Calculated properties

At the r2SCAN meta-GGA level, MnVMgH6 [#129] (spin-unpolarized) shows a density of 3.85 g/cm³, a cohesive energy of 2.72 eV/atom and a states at Fermi level of 0.379 per eV per atom.
According to GGA-PBE, Zn2GeS4 [#82] has a density of 3.69 g/cm³, an energy above competing phases of 28 meV/atom and a cohesive energy of 3.18 eV/atom.
At the r2SCAN meta-GGA level, hexagonal RuHfP shows a density of 11.55 g/cm³, an energy above competing phases of 14 meV/atom, a cohesive energy of 6.49 eV/atom and a states at Fermi level of 0.70 per eV per atom.
According to GGA-PBE, NbCsF6 [#160] has a density of 1.86 g/cm³, an energy above competing phases of 35 meV/atom and a cohesive energy of 5.00 eV/atom.